Computed values

Compound; Case; Functional; Remark; Result
H2O2 adsorbate on the (101) surface of α-cristobalite SiO2 bearing 2.4 Me3SiO– and 2.4 OH groups per nm²; coverage 0.61 per nm², intact; HSE06-D3//r2SCAN+rVV10; "not checked against measurements; one of several forms of this termination; at best metastable, as a reacted form is lower in r2SCAN+rVV10"; energy of adsorption, negative when adsorption is favorable -0.74 eV
AlCl on Al/Ni-terminated NiAl(110); -; optB88-vdW//rev-vdW-DF2; the same calculation in rev-vdW-DF2 missed its lab check; "E_ad (negative = bound) -2.26 eV; formation energy with Al(s), HCl(g) and H2(g) as reference states -2.06 eV"
adsorption structure of BF3 on bare, non-hydroxylated m-ZrO2(-111); coverage 0.75 per nm², intact; rev-vdW-DF2//r2SCAN+rVV10; not checked against measurements; energy of adsorption, negative when adsorption is favorable -2.10 eV
Hf(NEtMe)4 adsorbed on hydroxylated α-Al2O3(0001), with 15.3 bridging OH per nm²; coverage 0.73 per nm², intact; RPBE-D3//r2SCAN+rVV10; not checked against measurements; energy of adsorption, negative when adsorption is favorable -1.19 eV
TiCl4 adsorbed on hydroxylated monoclinic HfO2(001), with 7.6 bridging OH per nm²; coverage 0.95 per nm², intact; r2SCAN+rVV10; not checked against measurements; energy of adsorption, negative when adsorption is favorable -2.17 eV
Si-terminated PtSi(011) slab (axes b < a < c) carrying adsorbed PtF4; -; rev-vdW-DF2; this method missed its lab check; "E_ad (negative = bound) -5.53 eV; formation energy with Pt(s), HF(g) and H2(g) as reference states 0.26 eV"
HfCp(NMe2)3 adsorbed on bare Ta(110); coverage 0.81 per nm², intact; r2SCAN+rVV10; this method missed its lab check; energy of adsorption, negative when adsorption is favorable -3.20 eV
BF3 adsorbed on bare β-Ga2O3(010); coverage 0.73 per nm², intact; RPBE-D3//r2SCAN+rVV10; "not checked against measurements; the surface is metastable, as it has a lower form"; energy of adsorption, negative when adsorption is favorable -1.72 eV
Hf(MeCp)2Me(OMe) adsorbed on β-Si3N4(0001) with 6.0 F and 6.0 NH per nm²; coverage 0.67 per nm², intact; RPBE-D3//r2SCAN+rVV10; not checked against measurements; energy of adsorption, negative when adsorption is favorable -0.67 eV
N2 on hydroxyl-covered rutile SnO2 (110) with μ1-OH and bridging OH densities of 4.7 and 4.7 nm⁻², respectively; coverage 0.78 per nm², intact; r2SCAN+rVV10; "not checked against measurements; depends on the slab's thickness"; energy of adsorption, negative when adsorption is favorable -0.15 eV
CH4 on Si(100)-(2×1) where every dimer carries one OH on one atom and one H on the other, the OH always on the same side of the row; coverage 0.85 per nm², intact; RPBE-D3//r2SCAN+rVV10; not checked against measurements; energy of adsorption, negative when adsorption is favorable -0.14 eV
CO on Al-terminated Al3Ti(110); -; optB88-vdW//rev-vdW-DF2; the same calculation in rev-vdW-DF2 missed its lab check; "E_ad (negative = bound) -1.23 eV; reaction energy to form it from the gases CH4, H2O and H2 1.40 eV"
CH2CHCCH on Al/Co-terminated CoAl(110); -; optB88-vdW//rev-vdW-DF2; the same calculation in rev-vdW-DF2 missed its lab check; "E_ad (negative = bound) -2.86 eV; formation energy relative to CH4(g) and H2(g) 3.93 eV"
TiBr4(ads) on C54-TiSi2(111) (Si-term., 8.8 Br/nm² preadsorbed); 1.36 nm² cell; rev-vdW-DF2; "this method missed its lab check on clean surfaces; the surface itself rearranges; it may split as it lands; the layer has a lower arrangement that the search missed; the search may have missed a lower arrangement of the layer; may include a further rebuilding of the surface; the layer is metastable"; E_ad (negative = bound) -0.46 eV
adsorbed HCl on tetragonal MoSi2(112) (Si termination, 3.2 Cl/nm² preadsorbed); 1.24 nm² cell; optB88-vdW//rev-vdW-DF2; the same calculation in rev-vdW-DF2 missed its lab check on clean surfaces; "E_ad (negative = bound) -0.40 eV; change in adsorption energy relative to the clean surface (positive = weaker binding) -0.09 eV"
ZrCl4 adsorbed on bare Ge(100), with buckled dimers (p(2×2)); coverage 0.78 per nm², intact; RPA@PBEsol//r2SCAN+rVV10; not checked against measurements; energy of adsorption, negative when adsorption is favorable -1.15 eV
NH3 adsorbed at the hydroxylated (111) facet of bixbyite-structured Y2O3 bearing 3.1 bridging OH groups per nm²; coverage 0.52 per nm², intact; RPA+rSE@PBEsol//r2SCAN+rVV10; "not checked against measurements; a bond of the surface opens"; energy of adsorption, negative when adsorption is favorable -0.81 eV
CH3CCH adsorbed on Al-terminated Al3Ta(110); -; optB88-vdW//rev-vdW-DF2; the same calculation in rev-vdW-DF2 missed its lab check; "E_ad (negative = bound) -1.67 eV; formation energy relative to CH4(g) and H2(g) 3.10 eV"
MoO2I adsorbed on Mo(110); -; optB88-vdW//rev-vdW-DF2; "the same calculation in rev-vdW-DF2 missed its lab check; a bond is so stretched that an adsorbate may be little more than its pieces; some starts fell apart, so it may be short-lived"; "E_ad (negative = bound) -6.22 eV; ΔE_f [Mo(s), HI(g), H2O(g), H2(g) reference] -4.78 eV"
HF adsorbed on hydroxylated wurtzite ZnO(0001), with 5.6 bridging OH per nm²; coverage 0.92 per nm², intact; RPA+rSE@PBEsol//r2SCAN+rVV10; "not checked against measurements; the slab has an unscreened polarization field; at best metastable, as a reacted form is lower in r2SCAN+rVV10"; energy of adsorption, negative when adsorption is favorable -0.45 eV
SnEt4 adsorbed on bare Cu(111); coverage 0.67 per nm², intact; rev-vdW-DF2; the same calculation in r2SCAN+rVV10 missed its lab check; energy of adsorption, negative when adsorption is favorable -0.73 eV
H2O adsorbed on AlN(10-10), with one OH on each top Al and one H on each top N; coverage 1.08 per nm², intact; r2SCAN+rVV10; "not checked against measurements; the surface is metastable, as it has a lower form"; energy of adsorption, negative when adsorption is favorable -0.60 eV
CF2 adsorbed on the hydrogen-terminated Si0.5Ge0.5(100) surface with a (2×1) dimer reconstruction and a single H on each dimer atom; coverage 0.82 per nm², intact; RPBE-D3//r2SCAN+rVV10; "not checked against measurements; one random arrangement of the alloy; at best metastable, as a reacted form is lower in r2SCAN+rVV10"; energy of adsorption, negative when adsorption is favorable -0.11 eV
atomic Cl adsorbed on Si-terminated Mo3Si(110); -; optB88-vdW//rev-vdW-DF2; the same calculation in rev-vdW-DF2 missed its lab check; "E_ad (negative = bound) -3.31 eV; formation energy relative to HCl(g) and H2(g) -1.11 eV"